With DFT (PBE), we obtain for a neutral chlorine monovacancy (V(Cl)) (site 2 of 4) in monoclinic potassium tetrachloroaurate(III) (KAuCl₄) (space group No. 14) (24-atom supercell, referenced to the pure elements) a formation energy E_f of 1.40 eV.